DFT results

Within PBEsol+SOC, TbNi2P2 (space group #139) is found to have a net spin moment of 1.16 μ_B/atom.